DFT results

r2SCAN+rVV10 gives KGdMgSe3 (Cmcm) an energy separation to the next valence band of the same spin of 0.00 eV. r2SCAN+rVV10 predicts that C16H13Cl (P-1) has an electric field gradient (EFG) Vzz at chlorine nuclei of 34.5 ×10²¹ V/m², a ηQ(Cl) of 0.13, an absolute value of eQV_zz/h at the chlorine nucleus of 68.2 MHz and a highest nuclear quadrupole resonance frequency of chlorine of 34.2 MHz.